Calculated properties

Task: estimate the the study of a defect (r²SCAN, against HSE06's band edges) result for the F_i defect in cubic BaZrO3 (Pm-3m).
Answer: defect formation energy for a midgap Fermi level, minimized over the allowed atomic chemical potentials 2.05 eV and interstitial formation energy at mid-gap (elemental reference) -1.39 eV

Task: estimate the G0W0@r²SCAN, before the exciton result for CaGeO3 (I41/a).
Answer: calculated G0W0 band gap without excitonic effects 5.55 eV

Q: What does DFT-r2SCAN give for Y2Ni15Cu2 (R-3m)?
A: The root mean square Fermi velocity is 2.01 10⁵ m/s, the plasma frequency along the a axis is 3.13 eV, the b-axis plasma energy ħω_p is 3.13 eV and the plasma frequency ωp along c is 3.08 eV.

Task: estimate the DFT-r2SCAN result for Sr6Nb2O11 (P1).
Answer: magnetic moment per atom 0.00 μB per atom

Q: What does r²SCAN+rVV10 give for Ag16CuIn15Te24Se8 (P1)?
A: The calculated band gap is 0.00 eV.

Q: What does r²SCAN, against HSE06's band edges give for a vanadium-on-Al substitution in w-AlN?
A: The donor transition level below the conduction band minimum is 2.97 eV, the energy of the defect's acceptor level (E_VBM = 0) is 4.82 eV and the ionisation energy of the defect's deepest level with respect to the closer band edge is 2.63 eV.

Q: What does DFT-r2SCAN give for a (100)-oriented surface of Fe5Pd7 intermetallic (P4/mmm)?
A: The surface energy per unit area is 1.89 J m⁻².

Task: estimate the DFT-r2SCAN result for the F_i defect in iron cobalt boride FeCo10B3 (Fm-3m).
Answer: ΔV_rel(F_i) 6.6 Å³ and Δμ_tot of the cell upon incorporation of a single F atom 1.13 μB

Q: What does DFT-r2SCAN give for a (112)-oriented surface of Y2Ir2Al intermetallic (Immm)?
A: The surface energy per unit area is 1.40 J m⁻².

Q: What does DFT-r2SCAN give for CaYMg6 intermetallic (Amm2)?
A: The atomic volume is 25.9 A^3/atom.

Task: estimate the r²SCAN+rVV10 result for the gallium sulfide GaS2 (C2/m).
Answer: E_f -0.53 eV/atom

Q: What does HSE06, as a correction to r²SCAN+rVV10 give for a (110)-oriented surface of lithium copper indium telluride LiCuIn2Te4 (I-4)?
A: The HSE06 depth of the valence band maximum below the vacuum level is 5.52 eV and the E_vac − E_CBM (HSE06, most stable face) is 3.74 eV.

Q: What does r²SCAN+U give for the Vac_Mn (q = 0) defect in RbKMn2Ga4(PO4)6·4H2O (C2)?
A: The M_tot(with vacancy) − M_tot(pristine) is -7 μB.

Task: estimate the HSE06+D3 result for CuBeGaSe3 (Cm) (element: H).
Answer: average binding energy of interstitial H -0.75 eV, volume increase of the H-filled structure relative to the unfilled host 10.0 % and calculated band gap after filling with hydrogen 2.25 eV

Q: What does r²SCAN+rVV10 give for TlCu4Se3 (P4/mmm)?
A: The modulus of elasticity in shear is 20 GPa and the E is 53 GPa.

Task: estimate the DFT-r2SCAN result for MgPd2Cu intermetallic (I4/mmm).
Answer: modulus of elasticity in shear 50 GPa and E 133 GPa

Q: What does r²SCAN+rVV10 give for a (100)-oriented surface of Dy3NSe3 (Pnma) (remark: 4f levels left out)?
A: The semilocal EA is 3.80 eV and the ionization potential (semilocal DFT) is 5.26 eV.

Q: What does r²SCAN+U+rVV10 give for Cu3SiO4 (Cccm)?
A: The modulus of elasticity in shear is 23 GPa and the E is 64 GPa.

Task: estimate the DFT-r2SCAN result for Bi7O5F11 (C2).
Answer: Wulff-averaged surface energy 0.43 J m⁻²

In the lab, ZnP2 (tetragonal, P41212) shows a formation enthalpy of -0.3513 eV/atom (298 K).
Task: estimate the DFT-r2SCAN result for the zinc phosphide ZnP2 (Imm2).
Answer: E_f -0.22 eV/atom

Task: estimate the the study of doping limits (r²SCAN, against HSE06's band edges) result for Mg7Si8O22(O2) (C2/m).
Answer: CBM energy minus n-type Fermi-level pinning energy 3.08 eV and p-type pinning energy relative to the VBM 0.30 eV

Task: estimate the DFT-r2SCAN result for a (101)-oriented surface of Cu5Au4Al intermetallic (P-1).
Answer: surface energy per unit area 1.24 J m⁻²

Task: estimate the DD-r²SCANH with spin-orbit coupling result for In3AlO6 (R-3).
Answer: bandgap difference (lowest direct − fundamental, DD-r2SCANH) 0.14 eV

Q: What does DFT-r2SCAN give for ordered Mg0.5Cd0.25Zn0.25O (I-42m)?
A: The E_f is -2.11 eV/atom.